First-principles data

- 4H-silicon carbide, gold-for-silicon substitution, 4H polytype, charge -2, spin 1/2, on the hexagonal site of Si, about Cs symmetry, nucleus: C with 4 Si at 1.87 to 1.90 Å, 4.79 Å from the atom with the most spin, mean of 4 alike: DD-PBE0 on HSE06 geometries isotropic ¹³C hyperfine coupling a 4.67 MHz, axial ¹³C hyperfine coupling b (A∥ = a + 2b) 1.22 MHz, net spin on the atom (in its Voronoi cell) 0.011 electrons
- non-crystalline In–Ga–Zn oxide with [In]:[Ga]:[Zn] = 4:1:1, O atom (bonded to 4 In and 1 Ga at 2.09 to 2.54 Å), sample 5, generated by quenching, no defect introduced: HSE06 on r2SCAN geometries (remark: such values missed their lab check; a learned potential made the glass) quadrupole coupling C_Q of ¹⁷O -2.12 MHz
- Mg-doped wurtzite ZnS with Mg on 25% of cation sites, σ = 0, single SQS configuration, Zn36Mg12S48: PBEsol (remark: not checked against measurements) lattice constant a 3.840 Å, lattice constant c 6.271 Å
- Rh (Fm-3m), free-standing 1.21 nm thick (110) film, 9 atomic layers, with 9.8 F atoms/nm² adsorbed in an ordered layer on the top face: r²SCAN (remark: magnetic here, unlike the bulk, perhaps spuriously; functionals differ widely on its moments) largest atomic magnetic moment 1.20 μB, lowest atomic magnetic moment (negative if opposed to the largest) -0.14 μB, net sum of the atomic magnetic moments (per 10-atom cell) 2.82 μB
- non-crystalline In-Ga oxide of metal composition In:Ga = 3:1, In atom (neighbours O at 2.07, 2.12, 2.25, 2.25 and 2.35 Å; nearest metal Ga at 3.24 Å; 3.9 Å from the defect) at an O vacancy (charge +2; the missing O was bonded to 2 In and 1 Ga; nearest metals Ga at 2.0 Å, In at 2.5 Å, In at 3.0 Å, In at 3.2 Å and Ga at 3.4 Å): r²SCAN (remark: such values missed their lab check, which had only other elements; a learned potential made the glass; includes a lasting rearrangement of the glass) quadrupole coupling C_Q of ¹¹⁵In -229 MHz, field-gradient asymmetry η 0.40
- ordered Hf0.5Zr0.5O2 (Cmmm, No. 65), copper-for-zirconium substitution: r2SCAN with HSE06 band edges (remark: a further charge may be stable; this method missed its lab check) lowest stable charge -3 e
- HBr on a GaN(10-10) slab terminated by one OH per top Ga atom and one H per top N atom, intact molecule, surface coverage 1.01 nm^-2: rev-vdW-DF2//r2SCAN+rVV10 (remark: not checked against measurements; at best metastable, as a reacted form is lower in r2SCAN+rVV10) adsorption energy (negative if bound) -0.26 eV
- monoclinic zirconium dioxide, complex formed by a vacancy on the oxygen sublattice and a lanthanum-for-zirconium substitution, defect charge 0, S = 1/2, O position (3 × Zr, d_avg = 2.09 Å), ~C1 point symmetry: DD-PBE0 on HSE06 geometries net spin on all the La atoms 0.19 electrons, net spin on all the O atoms 0.29 electrons, net spin on all the Zr atoms 0.52 electrons
- monoclinic HfO2 (P21/c), S on O's site next to Sr on Hf's site, charge +1, spin 1/2, on the O site with 3 Hf at a mean 2.08 Å, about C1 symmetry, nucleus: O with 4 Hf at 2.12 to 2.28 Å, 2.8 Å from the atom with the most spin: HSE06 (remark: this charge is never the stable one) isotropic ¹⁷O hyperfine coupling a -4.62 MHz, axial ¹⁷O hyperfine coupling b (A∥ = a + 2b) -2.19 MHz, quadrupole coupling eQVzz/h of ¹⁷O -1.09 MHz, field-gradient asymmetry η 0.42, net spin on the atom (in its Voronoi cell) 0.013 electrons, net s spin on the atom (in its PAW sphere) 0.001 electrons
- aluminum nitride (AlN), complex formed by an yttrium-for-aluminum substitution and a silicon-for-aluminum substitution, most favourable atomic arrangement for each defect charge: DD-r2SCAN (remark: not checked against measurements) transition level above valence band (+1/0) 5.77 eV, pressure coefficient of the transition level's height above the valence band (+1/0) 10 meV/GPa, pressure coefficient of the transition level's depth below the conduction band (+1/0) 34 meV/GPa
- quartz (silicon dioxide) (P3_221, No. 154), silver-for-silicon substitution, charge +1, spin 1, about C1 symmetry, nucleus: O with 1 Si at 1.63 Å and 1 Ag at 1.89 Å, 2.88 Å from the atom with the most spin: DD-PBE0 on HSE06 geometries (remark: a lower, rearranged state exists; may be spin-contaminated) isotropic ¹⁷O hyperfine coupling a 11.1 MHz, axial ¹⁷O hyperfine coupling b (A∥ = a + 2b) 34.8 MHz, quadrupole coupling eQVzz/h of ¹⁷O -10.3 MHz, net spin on the atom (in its Voronoi cell) -0.411 electrons
- freestanding corundum-type Ga2O3 (α phase, R-3c) nanosheet with (10-10) faces and a thickness of 3 cation layers, indexed with a = 5.0 Å, b = 5.0 Å, c = 13.4 Å, no adsorbates: r2SCAN+rVV10 (remark: not checked against measurements; the film left that phase as it relaxed, and what it became depends on the search) mean bond length in cation layer 1 (counted from the face with the higher vacuum level) 1.848 Å, mean bond length in cation layer 2 (counted from the face with the higher vacuum level) 1.873 Å, mean bond length in cation layer 3 (counted from the face with the higher vacuum level) 1.859 Å
- H2 coadsorbed with acac on Mo(110) (acac preadsorbed at 2.3 nm⁻²), 1.75 nm² cell, acac: acetylacetonate: rev-vdW-DF2 (remark: this method missed its lab check on clean surfaces; it may split as it lands; the layer has a lower arrangement that the search missed; the clean surface's cell may differ in width) change in adsorption energy from the clean surface (positive if weaker) 0.00 eV
- cubic yttria (Ia-3, No. 206), complex formed by a hydrogen interstitial defect and a zirconium-for-yttrium substitution, charge -1, spin 1/2, on the Y site with 6 O at a mean 2.28 Å, about C1 symmetry, nucleus: H with 4 Y at 2.28 to 2.35 Å and 5 O at 2.53 to 2.60 Å, part of the defect, 4.43 Å from the atom with the most spin: DD-PBE0 on HSE06 geometries isotropic ¹H hyperfine coupling a -0.04 MHz, axial ¹H hyperfine coupling b (A∥ = a + 2b) 0.54 MHz, net spin on the atom (in its Voronoi cell) 0.000 electrons
- bare Al(111), ordered monolayer of the phosphonic acid C4H11O3P (R-PO(OH)2 → RPO3* + H2, R = butyl), 3.63 molecules per nm², 1 per cell: BEEF-vdW on rev-vdW-DF2 geometries (remark: not checked against measurements) work function of the uncoated surface 4.29 eV
- amorphous In2O3, In atom (with a share of the trapped electrons; neighbours O at 2.08, 2.20, 2.23 and 2.27 Å; nearest metal In at 3.09 Å; 1.98 Å from the defect) at an O vacancy (charge 0; the missing O was bonded to 4 In; nearest metals In at 1.7 Å, In at 2.0 Å, In at 2.3 Å, In at 2.7 Å and In at 3.4 Å): LAK ΔSCF on r2SCAN geometries (remark: not checked against measurements; a learned potential made the glass) core-level In 3d binding-energy shift (relative to its element's mean in the defect-free film) -0.14 eV